Computed values

Within DFT-PBEsol, Pt substituting for Ni (5-fold site) in Ni₃CuSr₂Sb₄ [C222, No. 21] (1 in 9) is found to have a substitution energy of -0.5 eV.

Cd substituting for Mg in Pd₃La₂MgAs₄ [P-4m2, No. 115] (1 in 4) was studied in DFT-PBEsol, where its substitution energy equals 0.9 eV.

In substituting for Ga in GaMg₃Ca₂ [R-3m, No. 166] (1 in 4) was studied in DFT-r2SCAN, where its substitution energy equals -0.3 eV.

Fe substituting for Sn (site 2 of 2) in Sn₂ZnHgSb₄ [I-4, No. 82] (1 in 8) was studied in DFT-HSE06, where its substitution energy equals 1.2 eV.

Cl substituting for Se (site 4 of 6) in BiSb₃Se₆ [P2₁/m, No. 11] (1 in 24) was studied in DFT-r2SCAN (remark: doubtful), where its substitution energy equals -0.3 eV.

Within optPBE-vdW, As substituting for Si in AlCo₂Si [Fm-3m, No. 225] (1 in 8) (remark: doubtful: it includes the strain energy of another functional's geometry) is found to have a substitution energy of 1.7 eV.

Bi substituting for Mg in normal spinel magnesium aluminate (1 in 8) was studied in optB88-vdW (remark: doubtful: it includes the strain energy of another functional's geometry), where its substitution energy equals 9.0 eV.

Within DFT-HSE06, S substituting for O (site 7 of 9) in YLuO3 [Cm] (1 in 18) (remark: doubtful) is found to have a substitution energy of 4.5 eV.

Zn substituting for Mn in Ti2MnIr2CoAl2 [P-4m2] (1 in 4) was studied in r2SCAN+rVV10 (remark: doubtful: it includes the strain energy of another functional's geometry), where its substitution energy equals -1.2 eV.

Within SevenNet-l3i5 (machine-learned potential), Ga substituting for Sn in SnCdS₂ [P4/mmm, No. 123] (1 in 8) (remark: doubtful: it includes the strain energy of another functional's geometry) is found to have a substitution energy of 0.1 eV.

Ni substituting for Zn (next to 6 La and 3 Mg) in ZnLaMg [P31m, No. 157] (1 in 9) was studied in DFT-r2SCAN, where its substitution energy equals 0.3 eV.

Pb substituting for Ga in In2GaSe3 [C2/m] (1 in 6) was studied in r2SCAN+rVV10+SOC (remark: doubtful: it includes the strain energy of another functional's geometry), where its substitution energy equals 1.2 eV.

Within DFT-r2SCAN, Zr substituting for Li in Li2O [Fm-3m] (1 in 32) (remark: doubtful: it includes the strain energy of another functional's geometry) is found to have a substitution energy of 6.9 eV.

Pb substituting for Cu in 2H delafossite copper aluminum oxide (1 in 8) was studied in DFT (LDA) (remark: doubtful: it includes the strain energy of another functional's geometry), where its substitution energy equals 1.3 eV.

Ga substituting for Pt in platinum ditelluride [C2/m, No. 12] (1 in 12) was studied in r2SCAN+D3(BJ), where its substitution energy equals 0.3 eV.

N substituting for Se (site 1 of 6) in MgCd2Se3 [P1] (1 in 12) was studied in SevenNet-0+D3(BJ) (machine-learned potential), where its substitution energy equals 2.4 eV.